Simulation summary

DFT-r2SCAN run on Al2GeO (I-42d) finished: ΔEf = -1.0 eV per atom